## rhombohedral SrSbO₃(21̄1̄3) (R3̄, rhombohedral)
DFT-r2SCAN results
remark: perhaps lowered by a distortion
surface energy: 0.33 J/m^2